Computed values

r²SCAN gives Ir2PdPtO8 in Immm (remark: doubtful: the cell and its end members may not have kept one structure) an alloy formation enthalpy from the Cmmm parent compounds IrPdO4 and IrPtO4 of 7.943 meV per atom.